First-principles data

non-crystalline SiO2 carrying 4.1 OH per nm² of surface, O atom (in C4H11O3Si; bonded to H and Si; donating an H bond to O) of the adsorbed product of the step O-Si(OEt)3* + H2O → O-Si(OH)(OEt)2* + EtOH (earlier: Si(OEt)4 binds at O-H and loses OEt as EtOH), surface coverage 0.69 nm⁻² by PBEsol ΔSCF on r2SCAN+rVV10 geometries (remark: not checked against measurements; one small patch, and a learned potential made the glass; the surface is metastable, as it has a lower form; the product may have lower forms) -> O 1s BE shift from O with 2 bonded H neighbors in H2O vapor -1.97 eV
InGaZnO4 with an amorphous structure, Ga atom (bonded to 5 O at 1.88 to 2.04 Å), defect-free, melt-quenched sample 7 by r2SCAN (remark: such values missed their lab check; a learned potential made the glass) -> NQCC C_Q for Ga-71 -15.5 MHz, η_Q 0.11
non-crystalline HfO2 with 6.7 surface OH groups per square nanometer, MoO2Cl2 adsorbed on a full inhibitor layer of (dimethylamino)trimethylsilane (bound by SiMe3(NMe2) + H* → SiC3H9* + C2H7N; 2.5 per nm²), less one molecule per cell,, supercell area 1.19 nm², p_gas = 10 Pa by transition-state theory on rev-vdW-DF2//r2SCAN+rVV10 (remark: not checked against measurements; one patch of a glass that a learned potential made; with estimated vibrations) -> log10 θ_mol,eq (fractional, non-reactive) at 400 °C -5.6
splitting of surface-bound CH3OH into surface-bound CH3O and H on the ruthenium (0001) surface already carrying 1.3 ethylcyclopentadienyl ligands per square nanometer, 1.59 nm² of surface per periodic cell by optB88-vdW//rev-vdW-DF2 (remark: the same calculation in rev-vdW-DF2 missed its lab check on clean surfaces' barriers; the clean surface's cell may differ in width) -> transition-state destabilization relative to the clean surface, both energies referenced to the gas (positive = less stable) -0.11 eV
anatase TiO2 supercell of 8 formula units with 1 Ti replaced by Al and 1 Li added interstitially, most stable configuration found, fully relaxed cell, P222 symmetry, ideal anatase axes with a ≤ b by PBEsol (remark: the same calculation in PBEsol on the r2SCAN+rVV10 structure missed its lab check) -> high-frequency dielectric constant along a 6.32, ε_∞ (E ∥ b) 6.32, cc component of the high-frequency dielectric tensor ε_∞ 5.80
gas-phase electron-impact dissociative ionization BCl(OH) + e⁻ → Cl⁺ + B(OH) + 2e⁻ by PBE0-D3(BJ)//ωB97X-D3(BJ) (remark: not checked against measurements) -> E_th (thermochemical, 0 K) 16.38 eV
gas-phase reaction H2O + Si(OCH3)(OSiH3)3 → CH3OH + Si(OH)(OSiH3)3, second reactant: a molecular model of a methoxy group; surface modeled: silica by CCSD(T)//ωB97X-D3(BJ) (remark: not checked against measurements) -> heat of reaction ΔH at 298 K 6.0 kJ/mol
Σ11 (995)/(-3 -3 13)[1-10] asymmetric tilt grain boundary in fcc Ir by LAK + Landauer transport (remark: the same calculation in r2SCAN missed its lab check) -> specific resistance (resistance × area) 0.549 fΩ m², mean probability of electron backscattering into the (995) grain for incidence from that grain 50.6 %, mean probability of electron backscattering into the (-3 -3 13) grain for incidence from that grain 53.0 %, areal Landauer conductance 0.9434 ×10¹⁵ S/m²
layer of surface-bound NH3 on a (110) slab of tetragonal MoSi2 terminated by both Mo and Si atoms, 1.25 nm² of surface per periodic cell by RPBE//rev-vdW-DF2 (remark: not checked against measurements) -> adsorption energy per adsorbate averaged over the adlayer, 0.8 per square nanometre, negative if bound -0.71 eV, adsorption energy per adsorbate averaged over the adlayer, 3.2 per square nanometre, negative if bound -0.55 eV
4H-SiC (P63mc), Al on Si's site next to interstitial C, 4H polytype, charge 0, spin 1/2, on the quasi-cubic site of Si, about Cs symmetry, nucleus: C with 3 Si at 1.85 to 1.86 Å and 1 Al at 1.94 Å, 2.84 Å from the atom with the most spin, mean of 2 alike by PBEsol on HSE06 geometries -> ¹³C isotropic hyperfine parameter a_iso 12.9 MHz, dipolar ¹³C hyperfine coupling constant T (A∥ = a_iso + 2T) 1.37 MHz, N↑ − N↓ in the atom's Voronoi cell 0.013 electrons
gas-phase electron-impact dissociative ionization NiCl2(NH3) + e⁻ → Cl⁺ + NiCl(NH3) + 2e⁻ by CCSD(T)//ωB97X-D3(BJ) (remark: not checked against measurements) -> E_th (thermochemical, 0 K) 16.11 eV
two-atom system of uncharged K and Sb in free space, lab energies for K on stationary Sb, classical scattering off the repulsive wall of the lowest electronic state found by scalar-relativistic r2SCAN (remark: not checked against measurements) -> nuclear contribution to the stopping cross section at 132 eV 233 eV Å², nuclear contribution to the stopping cross section at 396 eV 410 eV Å², nuclear contribution to the stopping cross section at 1321 eV 692 eV Å², nuclear contribution to the stopping cross section at 3963 eV 1020 eV Å²
diamond (carbon), H_i, charge 0, spin 1/2, about D3d symmetry, nucleus: C with 4 C at 1.52 to 1.54 Å, 3.68 Å from the atom with the most spin, mean of 6 alike by DD-PBE0 on HSE06 geometries -> ¹³C isotropic hyperfine parameter a_iso 8.55 MHz, dipolar ¹³C hyperfine coupling constant T (A∥ = a_iso + 2T) 0.84 MHz, N↑ − N↓ in the atom's Voronoi cell 0.007 electrons
CuH* dissociation to Cu* and H* on the Cu(111) surface by r2SCAN+rVV10//rev-vdW-DF2 (remark: the same calculation in rev-vdW-DF2 missed its lab check) -> intrinsic activation energy of the surface step, from the adsorbed reactant 0.04 eV
amorphous mixed oxide of indium, gallium and zinc in the atomic proportions 3:1:1, O atom (bonded to 2 In and 2 Zn; 3.27 Å from the defect) at an O vacancy holding one H (charge -1; as H on metal; the missing O was bonded to 2 In and 1 Zn; nearest metals In at 1.6 Å, In at 2.1 Å, In at 2.2 Å, Zn at 2.6 Å and Zn at 3.1 Å) by HSE06 on r2SCAN geometries (remark: such values missed their lab check; a learned potential made the glass; it may ionize in a larger cell; metals trap two of the electrons, and in HSE06 such forms are almost never as stable as charge +1) -> oxygen-17 quadrupolar coupling C_Q -2.76 MHz
tetragonal P42/nmc HfO2 with Sm substituting 12.5% of the cation sites and charge-compensating vacancies on 3.12% of the O sites, zero stress, one Hf28Sm4O62 special quasirandom structure (SQS) by r2SCAN+rVV10 (remark: the tetragonal cell is distorted, and is tetragonal only on average; nearer to cubic than to tetragonal) -> effective number of nearest neighbors of Sm 7.5, mean interatomic distance from Sm to its bonded neighbors 2.368 Å, effective number of nearest neighbors of Hf 6.7, mean interatomic distance from Hf to its bonded neighbors 2.139 Å, effective number of nearest neighbors of O 3.4, mean interatomic distance from O to its bonded neighbors 2.158 Å